DFT results

| Formula | Space group | Case | Functional | Remark | Result |
|---|---|---|---|---|---|
| CaGeTe2 | Fd-3m | - | r²SCAN | - | energy of formation -0.89 eV per atom |
| IrAgPtNiAl4 | Pmmm | - | rMS-RPBEl | - | theoretical band gap 0.00 eV |
| Ba2ZnPBi | Cmc21 | at the lattice parameters of Ba2ZnAsBi | PBEsol | - | theoretical band gap 0.00 eV |
| ZnRhCa2O6 | C2/m | - | WC | - | theoretical band gap 0.00 eV |
| V3MgN | Pm-3m | at the lattice parameters of MgTi3N | LDA | - | net moment 0.00 μB per atom |
| NiPt2Ti3Si3 | P3m1 | - | WC | doubtful: it includes the strain energy of another functional's geometry | energy of formation -0.89 eV per atom |
| PdPt5 | C2/m | -0.75% uniaxial strain along [010] | CHGNet 0.3.0 (machine-learned potential) | - | energy relative to the unstrained cell 0.246 meV/atom; uniaxial stress, positive in tension -0.754 GPa |
| PbAu5Ge | P4/mmm | - | LDA | - | elastic constant C33 165.6 GPa; elastic constant C44 14.63 GPa; Poisson's ratio (Hill average) 0.446; longitudinal speed of sound in a polycrystal 3.079 km/s; transverse speed of sound in a polycrystal 0.959 km/s; elastic Debye temperature 121.7 K |